Al2PdZr2 (P4/mbm)
functional: r2SCAN
weighted surface energy γ̄ (Wulff shape): 1.888 J/m2
percentage area of the main crystallographic form in the equilibrium habit: 51 %
equilibrium morphology flatness: 1
degree of elongation of the equilibrium particle shape: 1.06
sphericity Ψ of the equilibrium particle shape: 0.97
ΔE_f (5 nm particle): -0.399 eV per atom

LaPd2Zn (Pnma)
functional: r2SCAN
weighted surface energy γ̄ (Wulff shape): 1.099 J/m2
percentage area of the main crystallographic form in the equilibrium habit: 21 %
equilibrium morphology flatness: 1.09
degree of elongation of the equilibrium particle shape: 1.13
sphericity Ψ of the equilibrium particle shape: 0.96
ΔE_f (5 nm particle): -0.602 eV per atom

BiCl2NdO2 (P4/nmm)
functional: r²SCAN+rVV10
weighted surface energy γ̄ (Wulff shape): 0.48 J/m2
percentage area of the main crystallographic form in the equilibrium habit: 64 %
equilibrium morphology flatness: 3.42
degree of elongation of the equilibrium particle shape: 1
sphericity Ψ of the equilibrium particle shape: 0.71
ΔE_f (5 nm particle): -2.377 eV per atom

Cu2GeSSe2 (Cc)
functional: r²SCAN+rVV10
weighted surface energy γ̄ (Wulff shape): 0.54 J/m2
percentage area of the main crystallographic form in the equilibrium habit: 20 %
equilibrium morphology flatness: 1.06
degree of elongation of the equilibrium particle shape: 1.06
sphericity Ψ of the equilibrium particle shape: 0.93
ΔE_f (5 nm particle): -0.222 eV per atom

Cu2Hf3Mo (Cmmm)
functional: r2SCAN
weighted surface energy γ̄ (Wulff shape): 2.021 J/m2
equilibrium morphology flatness: 1.08
degree of elongation of the equilibrium particle shape: 1.03
sphericity Ψ of the equilibrium particle shape: 0.95
ΔE_f (5 nm particle): 0.159 eV per atom

elemental gallium-I
functional: r2SCAN
weighted surface energy γ̄ (Wulff shape): 0.734 J/m2
percentage area of the main crystallographic form in the equilibrium habit: 26 %
equilibrium morphology flatness: 1.24
degree of elongation of the equilibrium particle shape: 1.02
sphericity Ψ of the equilibrium particle shape: 0.95
ΔE_f (5 nm particle): 0.112 eV per atom
lab value: mean surface energy 0.767 J/m² (283 to 293 K)

O2Sc5 (C2/m)
functional: r²SCAN+rVV10
weighted surface energy γ̄ (Wulff shape): 1.43 J/m2
percentage area of the main crystallographic form in the equilibrium habit: 32 %
equilibrium morphology flatness: 1.053
degree of elongation of the equilibrium particle shape: 1
sphericity Ψ of the equilibrium particle shape: 0.93
ΔE_f (5 nm particle): -1.622 eV per atom

TiRh5 (P4/mmm)
functional: r2SCAN
weighted surface energy γ̄ (Wulff shape): 2.449 J/m2
equilibrium morphology flatness: 1.05
degree of elongation of the equilibrium particle shape: 1
sphericity Ψ of the equilibrium particle shape: 0.95
ΔE_f (5 nm particle): -0.176 eV per atom

HgIn4Te3 (P-43m)
functional: r²SCAN+rVV10
weighted surface energy γ̄ (Wulff shape): 0.326 J/m2
equilibrium morphology flatness: 1
degree of elongation of the equilibrium particle shape: 1
sphericity Ψ of the equilibrium particle shape: 0.93
ΔE_f (5 nm particle): -0.111 eV per atom

cadmium tetraphosphide (P21/c)
functional: PBEsol
weighted surface energy γ̄ (Wulff shape): 0.60 J/m2
percentage area of the main crystallographic form in the equilibrium habit: 25 %
equilibrium morphology flatness: 1.42
degree of elongation of the equilibrium particle shape: 1.03
sphericity Ψ of the equilibrium particle shape: 0.93
ΔE_f (5 nm particle): 0.014 eV per atom

Cl4MnZn (Cmcm)
functional: r²SCAN+U+rVV10
remark: with most of the surface rearranged
weighted surface energy γ̄ (Wulff shape): 0.25 J/m2
percentage area of the main crystallographic form in the equilibrium habit: 48 %
equilibrium morphology flatness: 1.404
degree of elongation of the equilibrium particle shape: 1.13
sphericity Ψ of the equilibrium particle shape: 0.90
ΔE_f (5 nm particle): -1.419 eV per atom

La5O12Pt2 (C2/m)
functional: r2SCAN
weighted surface energy γ̄ (Wulff shape): 1.03 J/m2
percentage area of the main crystallographic form in the equilibrium habit: 41 %
equilibrium morphology flatness: 1.363
degree of elongation of the equilibrium particle shape: 1.12
sphericity Ψ of the equilibrium particle shape: 0.90
ΔE_f (5 nm particle): -2.589 eV per atom

Al3CuMg (Pmma)
functional: r²SCAN+rVV10
weighted surface energy γ̄ (Wulff shape): 1.22 J/m2
equilibrium morphology flatness: 1.06
degree of elongation of the equilibrium particle shape: 1.01
sphericity Ψ of the equilibrium particle shape: 0.95
ΔE_f (5 nm particle): 0.041 eV per atom

CuHfPd (P4/nmm)
functional: r2SCAN
weighted surface energy γ̄ (Wulff shape): 1.88 J/m2
percentage area of the main crystallographic form in the equilibrium habit: 38 %
equilibrium morphology flatness: 1
degree of elongation of the equilibrium particle shape: 1.07
sphericity Ψ of the equilibrium particle shape: 0.92
ΔE_f (5 nm particle): -0.276 eV per atom

Li2MnN2 (Ibam)
functional: r2SCAN
weighted surface energy γ̄ (Wulff shape): 0.92 J/m2
percentage area of the main crystallographic form in the equilibrium habit: 47 %
equilibrium morphology flatness: 1.15
degree of elongation of the equilibrium particle shape: 1.6
sphericity Ψ of the equilibrium particle shape: 0.88
ΔE_f (5 nm particle): -0.560 eV per atom

N4TaTi4 (I4/m)
functional: PBEsol
weighted surface energy γ̄ (Wulff shape): 1.81 J/m2
percentage area of the main crystallographic form in the equilibrium habit: 65 %
equilibrium morphology flatness: 1.09
degree of elongation of the equilibrium particle shape: 1
sphericity Ψ of the equilibrium particle shape: 0.81
ΔE_f (5 nm particle): -1.525 eV per atom

Be3Nb (R-3m), face: (0 0 1)
functional: r2SCAN
weighted surface energy γ̄ (Wulff shape): 2.82 J/m2
percentage area of the main crystallographic form in the equilibrium habit: 24 %
equilibrium morphology flatness: 1
degree of elongation of the equilibrium particle shape: 1.03
sphericity Ψ of the equilibrium particle shape: 0.97
ΔE_f (5 nm particle): -0.030 eV per atom

Ti3SnN2 (P63/mmc)
functional: PBEsol
weighted surface energy γ̄ (Wulff shape): 1.53 J/m2
percentage area of the main crystallographic form in the equilibrium habit: 54.6 %
equilibrium morphology flatness: 1
degree of elongation of the equilibrium particle shape: 1.2
sphericity Ψ of the equilibrium particle shape: 0.94
ΔE_f (5 nm particle): -1.283 eV per atom

orthorhombic indium(III) tungstate
functional: PBEsol
weighted surface energy γ̄ (Wulff shape): 0.50 J/m2
percentage area of the main crystallographic form in the equilibrium habit: 35 %
equilibrium morphology flatness: 1.262
degree of elongation of the equilibrium particle shape: 1.05
sphericity Ψ of the equilibrium particle shape: 0.89
ΔE_f (5 nm particle): -1.928 eV per atom

Nb4AlC2 (P63/mmc)
functional: r2SCAN
weighted surface energy γ̄ (Wulff shape): 2.40 J/m2
percentage area of the main crystallographic form in the equilibrium habit: 43 %
degree of elongation of the equilibrium particle shape: 1.01
sphericity Ψ of the equilibrium particle shape: 0.95
ΔE_f (5 nm particle): -0.265 eV per atom

SSe3Ti3 (Cm)
functional: r²SCAN+rVV10
weighted surface energy γ̄ (Wulff shape): 0.72 J/m2
percentage area of the main crystallographic form in the equilibrium habit: 45 %
equilibrium morphology flatness: 1.539
degree of elongation of the equilibrium particle shape: 1.06
ΔE_f (5 nm particle): -1.307 eV per atom

AlGaSb2 (P-4m2)
functional: r²SCAN+rVV10
weighted surface energy γ̄ (Wulff shape): 0.749 J/m2
percentage area of the main crystallographic form in the equilibrium habit: 52 %
equilibrium morphology flatness: 1
degree of elongation of the equilibrium particle shape: 1.01
sphericity Ψ of the equilibrium particle shape: 0.95
ΔE_f (5 nm particle): -0.047 eV per atom

AlO6Sc3 (Ia-3)
functional: r²SCAN+rVV10
weighted surface energy γ̄ (Wulff shape): 1.278 J/m2
percentage area of the main crystallographic form in the equilibrium habit: 100 %
equilibrium morphology flatness: 1
degree of elongation of the equilibrium particle shape: 1
sphericity Ψ of the equilibrium particle shape: 0.85
ΔE_f (5 nm particle): -3.592 eV per atom

Hf3ZrN (Pmn21)
functional: r2SCAN
weighted surface energy γ̄ (Wulff shape): 2.099 J/m2
percentage area of the main crystallographic form in the equilibrium habit: 37 %
equilibrium morphology flatness: 1.08
degree of elongation of the equilibrium particle shape: 1.04
sphericity Ψ of the equilibrium particle shape: 0.95
ΔE_f (5 nm particle): -0.529 eV per atom

Cu2HgO4 (P-1)
functional: r2SCAN
remark: with most of the surface rearranged
weighted surface energy γ̄ (Wulff shape): 0.355 J/m2
percentage area of the main crystallographic form in the equilibrium habit: 42 %
equilibrium morphology flatness: 2.59
degree of elongation of the equilibrium particle shape: 1.97
sphericity Ψ of the equilibrium particle shape: 0.67
ΔE_f (5 nm particle): -0.431 eV per atom

C2GeTi3 (P63/mmc)
functional: PBEsol
weighted surface energy γ̄ (Wulff shape): 2.44 J/m2
percentage area of the main crystallographic form in the equilibrium habit: 44 %
equilibrium morphology flatness: 1
degree of elongation of the equilibrium particle shape: 1.26
sphericity Ψ of the equilibrium particle shape: 0.93
ΔE_f (5 nm particle): -0.696 eV per atom

Cu15Te8 (P3m1)
functional: PBEsol
weighted surface energy γ̄ (Wulff shape): 0.23 J/m2
percentage area of the main crystallographic form in the equilibrium habit: 55 %
equilibrium morphology flatness: 2.41
degree of elongation of the equilibrium particle shape: 1
ΔE_f (5 nm particle): 0.015 eV per atom

Cu2Gd2Tl (P4/mbm)
functional: r2SCAN
weighted surface energy γ̄ (Wulff shape): 1.12 J/m2
percentage area of the main crystallographic form in the equilibrium habit: 45 %
equilibrium morphology flatness: 1.07
degree of elongation of the equilibrium particle shape: 1
sphericity Ψ of the equilibrium particle shape: 0.95
ΔE_f (5 nm particle): -0.115 eV per atom

Hf4Bi3Te (P-6m2)
functional: r²SCAN+rVV10
remark: with most of the surface rearranged
weighted surface energy γ̄ (Wulff shape): 0.84 J/m2
equilibrium morphology flatness: 1
degree of elongation of the equilibrium particle shape: 1.29
ΔE_f (5 nm particle): -0.094 eV per atom

Hg6K2Sn (P-3m1)
functional: r2SCAN
weighted surface energy γ̄ (Wulff shape): 0.29 J/m2
percentage area of the main crystallographic form in the equilibrium habit: 41 %
equilibrium morphology flatness: 1
degree of elongation of the equilibrium particle shape: 1.14
sphericity Ψ of the equilibrium particle shape: 0.95
ΔE_f (5 nm particle): -0.164 eV per atom

NbSi (Cmcm)
functional: PBEsol
weighted surface energy γ̄ (Wulff shape): 1.65 J/m2
percentage area of the main crystallographic form in the equilibrium habit: 78 %
equilibrium morphology flatness: 1.06
degree of elongation of the equilibrium particle shape: 1.2
sphericity Ψ of the equilibrium particle shape: 0.87
ΔE_f (5 nm particle): -0.428 eV per atom

RhSiTa (Pnma)
functional: r2SCAN
weighted surface energy γ̄ (Wulff shape): 2.58 J/m2
percentage area of the main crystallographic form in the equilibrium habit: 41 %
equilibrium morphology flatness: 1.03
degree of elongation of the equilibrium particle shape: 1.01
sphericity Ψ of the equilibrium particle shape: 0.95
ΔE_f (5 nm particle): -0.589 eV per atom